Within ωB97M-V/SMD//B3LYP-D4 with no outer waters, the aqueous equilibrium [Ce(H2O)8]³⁺ + C6H4O2²⁻ ⇌ [Ce(C6H4O2)(H2O)7]⁺ + H2O (ligand, in any protonation state: catecholate) (remark: this method missed its lab check; the method's mean absolute error on like measurements is 8.1 log units) is found to have a log K for binding at 25 °C of 24.2 and a ΔG° of reaction at 25 °C of -138.3 kJ/mol.

Within r2SCAN-D4/SMD//B3LYP-D4 with no outer waters, the displacement of one H2O from aqueous [Ru(H2O)6]³⁺ by I⁻ to form [RuI(H2O)5]²⁺ (remark: the same calculation in ωB97M-V/SMD missed its lab check; the method's mean absolute error on like measurements is 8.8 log units) is found to have a log K for binding at 25 °C of 11.4.

the reaction of [Pd(NH3)(H2O)3]²⁺ with NH3 in water to give [Pd(NH3)2(H2O)2]²⁺ and H2O was studied in LC-ωPBE-D3(BJ)/SMD//B3LYP-D4 with no outer waters (remark: the same calculation in ωB97M-V/SMD missed its lab check; the method's mean absolute error on like measurements is 8.8 log units), where its log K for binding at 25 °C equals 14.2.

C6H4N3⁻ binding to [Ru(H2O)6]³⁺ in water (giving [Ru(C6H5N3)(OH)(H2O)4]²⁺ + H2O) (ligand, in any protonation state: benzotriazole) was studied in ωB97M-V/C-PCM//B3LYP-D4 with no outer waters (remark: the same calculation in ωB97M-V/SMD missed its lab check), where its log K for binding at 25 °C equals 35.4.

the aqueous equilibrium [Cu(H2O)4]⁺ + C6H4NO2⁻ ⇌ [Cu(C6H4NO2)(H2O)] + 3 H2O (ligand, in any protonation state: picolinate) was studied in PBE0-D3(BJ)/SMD//B3LYP-D4 with 12 explicit outer waters (remark: the same calculation in ωB97M-V/SMD missed its lab check; the method's mean absolute error on like measurements is 2.2 log units), where its log K for binding at 25 °C equals 7.3.

the aqueous equilibrium [Ru(H2O)6]²⁺ + C3H4N2 ⇌ [Ru(C3H4N2)(H2O)5]²⁺ + H2O (ligand, in any protonation state: pyrazole) was studied in PBE0-D3(BJ)/SMD//B3LYP-D4 with 12 explicit outer waters (remark: the same calculation in ωB97M-V/SMD missed its lab check; the method's mean absolute error on like measurements is 2.2 log units; a structure keeps a stray imaginary mode), where its log K for binding at 25 °C equals 9.9.

Within PBE0-D3(BJ)/SMD//B3LYP-D4 with 12 explicit outer waters, the formation of [Co(H2PO4)(H2O)5]⁺ from [Co(H2O)6]²⁺ and H2PO4⁻ with release of H2O in aqueous solution (ligand, in any protonation state: phosphate) (remark: the same calculation in ωB97M-V/SMD missed its lab check; the method's mean absolute error on like measurements is 2.2 log units) is found to have a log K for binding at 25 °C of 2.6.

Within PBE0-D3(BJ)/SMD//B3LYP-D4 with no outer waters, the aqueous equilibrium [Cd(H2O)7]²⁺ + H2PO4⁻ ⇌ [Cd(H2PO4)(H2O)5]⁺ + 2 H2O (ligand, in any protonation state: phosphate) (remark: the same calculation in ωB97M-V/SMD missed its lab check; the method's mean absolute error on like measurements is 8.8 log units) is found to have a log K for binding at 25 °C of 6.5.

Within PBE0-D3(BJ)/SMD//B3LYP-D4 with 12 explicit outer waters, the aqueous equilibrium [In(H2O)6]³⁺ + P2O7⁴⁻ ⇌ [In(HP2O7)(OH)(H2O)3]⁻ + 2 H2O (ligand, in any protonation state: pyrophosphate) (remark: the same calculation in ωB97M-V/SMD missed its lab check; the method's mean absolute error on like measurements is 2.2 log units) is found to have a log K for binding at 25 °C of 14.4.

Within r2SCAN-D4/SMD//B3LYP-D4 with no outer waters, the reaction [Au(H2O)2]⁺ + C2H7NO ⇌ [Au(C2H7NO)(H2O)]⁺ + H2O in aqueous solution (ligand, in any protonation state: ethanolamine) (remark: the same calculation in ωB97M-V/SMD missed its lab check; the method's mean absolute error on like measurements is 8.8 log units) is found to have a log K for binding at 25 °C of 15.5.

the aqueous equilibrium [Zn(H2O)6]²⁺ + H2NSO3⁻ ⇌ [Zn(H2NSO3)(H2O)5]⁺ + H2O (ligand, in any protonation state: sulfamate) was studied in r2SCAN-D4/SMD//B3LYP-D4 with 12 explicit outer waters (remark: the same calculation in ωB97M-V/SMD missed its lab check; the method's mean absolute error on like measurements is 1.9 log units; a structure keeps a stray imaginary mode), where its log K for binding at 25 °C equals 1.5.

Within ωB97M-V/SMD//B3LYP-D4 with no outer waters, the reaction of [Cu(C2H8N2)(H2O)3]²⁺ with C2H8N2 in water to give [Cu(C2H8N2)2(H2O)2]²⁺ and H2O (ligand, in any protonation state: ethylenediamine) (remark: this method missed its lab check; the method's mean absolute error on like measurements is 8.1 log units) is found to have a log K for binding at 25 °C of 15.0 and a ΔG° of reaction at 25 °C of -85.5 kJ/mol.

Within ωB97M-V/SMD//B3LYP-D4 with no outer waters, the reaction of [Zn(H2O)6]²⁺ with NH2OH in water to give [Zn(NH2OH)(H2O)5]²⁺ and H2O (ligand, in any protonation state: hydroxylamine) (remark: this method missed its lab check; the method's mean absolute error on like measurements is 8.1 log units; a structure keeps a stray imaginary mode) is found to have a log K for binding at 25 °C of 1.2 and a ΔG° of reaction at 25 °C of -7.1 kJ/mol.

Within ωB97M-V/SMD//B3LYP-D4 with no outer waters, the reaction [Cr(H2O)6]³⁺ + C2H8N2 ⇌ [Cr(C2H8N2)(H2O)4]³⁺ + 2 H2O in aqueous solution (ligand, in any protonation state: ethylenediamine) (remark: this method missed its lab check; the method's mean absolute error on like measurements is 8.1 log units) is found to have a log K for binding at 25 °C of 18.0 and a ΔG° of reaction at 25 °C of -102.8 kJ/mol.

the aqueous equilibrium [IrCl2(H2O)4]⁺ + Cl⁻ ⇌ [IrCl3(H2O)3] + H2O was studied in ωB97M-V/SMD//B3LYP-D4 with 12 explicit outer waters (remark: this method missed its lab check; the method's mean absolute error on like measurements is 1.8 log units), where its log K for binding at 25 °C equals 2.8 and its ΔG° of reaction at 25 °C equals -15.7 kJ/mol.

Within ωB97M-V/SMD//B3LYP-D4 with 12 explicit outer waters, the aqueous ligand substitution [FeF4(H2O)2]⁻ + F⁻ → [FeF5(H2O)]²⁻ + H2O (remark: this method missed its lab check; the method's mean absolute error on like measurements is 1.8 log units) is found to have a log K for binding at 25 °C of -0.2 and a ΔG° of reaction at 25 °C of 1.2 kJ/mol.

Within PBE0-D3(BJ)/SMD//B3LYP-D4 with 12 explicit outer waters, C3H6NO2⁻ binding to [Al(H2O)6]³⁺ in water (giving [Al(C3H7NO2)(OH)(H2O)4]²⁺ + H2O) (ligand, in any protonation state: L-alaninate) (remark: the same calculation in ωB97M-V/SMD missed its lab check; the method's mean absolute error on like measurements is 2.2 log units) is found to have a log K for binding at 25 °C of 7.5.

CHN4⁻ binding to [Cu(H2O)4]⁺ in water to give [Cu(CHN4)(H2O)2] with release of 2 H2O (ligand, in any protonation state: tetrazolate) was studied in ωB97M-V/SMD//B3LYP-D4 with 12 explicit outer waters plus a DLPNO-CCSD(T) correction found without them (remark: the same calculation in ωB97M-V/SMD missed its lab check; the method's mean absolute error on like measurements is 2.3 log units), where its log K for binding at 25 °C equals 7.3.

the stepwise complex formation equilibrium [VF5(H2O)] + F⁻ ⇌ [VF6]⁻ + H2O in aqueous medium was studied in ωB97M-V/C-PCM//B3LYP-D4 with no outer waters (remark: the same calculation in ωB97M-V/SMD missed its lab check), where its log K for binding at 25 °C equals 24.8.

the aqueous equilibrium [Co(H2O)6]²⁺ + C4H4O6²⁻ ⇌ [Co(C4H4O6)(H2O)3] + 3 H2O (ligand, in any protonation state: L-tartrate) was studied in ωB97M-V/SMD//B3LYP-D4 with no outer waters (remark: this method missed its lab check; the method's mean absolute error on like measurements is 8.1 log units), where its log K for binding at 25 °C equals 10.4 and its ΔG° of reaction at 25 °C equals -59.5 kJ/mol.

Within PBE0-D3(BJ)/SMD//B3LYP-D4 with no outer waters, aqueous complex formation ([Cu(H2O)6]^2+ + C7H4O3^2- = [Cu(C7H4O3)(H2O)4] + 2 H2O) (ligand, in any protonation state: salicylate) (remark: the same calculation in ωB97M-V/SMD missed its lab check; the method's mean absolute error on like measurements is 8.8 log units) is found to have a log K for binding at 25 °C of 26.6.

the aqueous equilibrium [Y(H2O)8]³⁺ + H2PO4⁻ ⇌ [Y(H2PO4)(H2O)7]²⁺ + H2O (ligand, in any protonation state: phosphate) was studied in LC-ωPBE-D3(BJ)/SMD//B3LYP-D4 with no outer waters (remark: the same calculation in ωB97M-V/SMD missed its lab check; the method's mean absolute error on like measurements is 8.8 log units), where its log K for binding at 25 °C equals 5.9.

Within PBE0-D3(BJ)/SMD//B3LYP-D4 with no outer waters, [Ru(H2O)6]^3+ + NH3 <=> [Ru(NH3)(H2O)5]^3+ + H2O (aqueous) (remark: the same calculation in ωB97M-V/SMD missed its lab check; the method's mean absolute error on like measurements is 8.8 log units) is found to have a log K for binding at 25 °C of 13.4.

Within ωB97M-V/SMD//B3LYP-D4 with 12 explicit outer waters, the formation of [Fe(C6H4N3)(H2O)5]⁺ from [Fe(H2O)6]²⁺ and C6H4N3⁻ with release of H2O in aqueous solution (ligand, in any protonation state: benzotriazole) (remark: this method missed its lab check; the method's mean absolute error on like measurements is 1.8 log units) is found to have a log K for binding at 25 °C of 4.0 and a ΔG° of reaction at 25 °C of -22.7 kJ/mol.